Simulation summary

Ta2W2O11 (tantalum tungsten oxide) (space group R-3m), Br-for-O substitution
functional: the study of a defect (r²SCAN+rVV10, against HSE06's band edges, with one trapped carrier's self-interaction removed)
energy of formation of the defect with the Fermi energy at the gap centre, in the growth limit that favours it: 0.22 eV

Ba4Sn3O10 (barium tin oxide) (space group Cmce)
functional: evGW0
calculated Eg: 5.46 eV

RhTa11N12 (rhodium tantalum nitride) (space group C2), (010)-oriented surface
functional: DFT-r2SCAN
surface energy σ: 2.28 J/m^2

BaPd2Zn2 (space group I4/mmm)
functional: r²SCAN+rVV10
bulk modulus: 73 GPa

Fe4Pt (space group I4/m), neutral Fe vacancy
functional: DFT-r2SCAN
change in net spin moment caused by a single vacancy: -2.54 Bohr magnetons

TaAl intermetallic (space group Cmmm), (111)-oriented surface
functional: DFT-r2SCAN
surface energy σ: 2.05 J/m^2

CuMg2InS4 (copper magnesium indium sulfide) (space group Pmn21)
functional: r²SCAN+rVV10
formation energy per atom: -1.12 eV per atom

double perovskite Sr2YSbO6
functional: DFT-HSE06
magnetic moment: 0.00 μ_B/atom

Zn2Ga2O5 (zinc gallium oxide) (space group P63/mmc)
functional: DFT-r2SCAN
bulk modulus: 184 GPa

BaAgSeF (space group P4/nmm)
functional: r²SCAN+rVV10
crystal density: 6.48 g cm⁻³
signed distance to the hull of all other phases (positive above): -64 meV atom⁻¹
E_coh: 4.55 eV per atom

Na6MgCl8 (sodium magnesium chloride) (space group Fm-3m)
functional: r²SCAN+rVV10
bulk modulus: 26 GPa

Fe5Ge2B (space group I4/mcm)
functional: DFT-r2SCAN
bulk modulus: 137 GPa

GaSiO3 (space group P1)
functional: DFT-r2SCAN
calculated Eg: 3.98 eV

Nb4CrSi3 (niobium chromium silicide) (space group I4/mcm)
functional: DFT-r2SCAN
crystal density: 6.89 g cm⁻³
signed distance to the hull of all other phases (positive above): 2 meV atom⁻¹
E_coh: 6.04 eV per atom
Fermi-level density of states: 0.40 per eV per atom

(010) Y8As4S3 surface (space group C2/m)
functional: DFT-r2SCAN
surface energy σ: 0.72 J/m^2

Na2Te2O5 (space group C2/c)
functional: DFT-HSE06
calculated minimum vertical gap between the valence and conduction bands: 4.26 eV
crystal density: 4.49 g cm⁻³
signed distance to the hull of all other phases (positive above): -1 meV atom⁻¹
measured: Na2Te2O5 (amorphous): density = 4.2 g/cm³

BaMg3Cd8Te12 (barium magnesium cadmium telluride) (space group P1)
functional: HSEsol
calculated minimum vertical gap between the valence and conduction bands: 1.81 eV
calculated band gap with SOC: 1.54 eV
crystal density: 5.28 g cm⁻³
signed distance to the hull of all other phases (positive above): 56 meV atom⁻¹

Mn5As4 (manganese arsenide) (space group Cmc21)
functional: DFT-r2SCAN
remark: another defect is cheaper
lowest antisite pair formation energy: 3.09 eV

CaMnGe2O6 (space group C2/c)
functional: r²SCAN+U+rVV10
formation energy per atom: -2.32 eV per atom

LiSc2Te3 (lithium scandium telluride) (space group Immm)
functional: DFT-r2SCAN
crystal density: 5.19 g cm⁻³
signed distance to the hull of all other phases (positive above): 35 meV atom⁻¹
E_coh: 4.09 eV per atom
Fermi-level density of states: 0.46 per eV per atom

ZrSnO4 (zirconium tin oxide) (space group Cmmm), Ag at an interstitial site
functional: r²SCAN, against HSE06's band edges
distance of the deepest charge transition level from the closer band edge: 1.63 eV

VPt8 (space group I4/mmm)
functional: DFT-r2SCAN
remark: the magnetic order is undecided
maximum local moment m_max: 0.58 Bohr magnetons
Js: 0.01 T
absolute DOS spin polarization at EF: 13 %
magnetic energy difference ΔE = E_other − EFM (lowest-energy other order): 2 meV per magnetic atom

SrCu9Si2 (strontium copper silicide) (space group I41/amd), (411)-oriented surface
functional: DFT-r2SCAN
surface energy σ: 1.44 J/m^2

YPtAs (space group P63/mmc)
functional: DFT-r2SCAN
magnetic moment: 0.00 μ_B/atom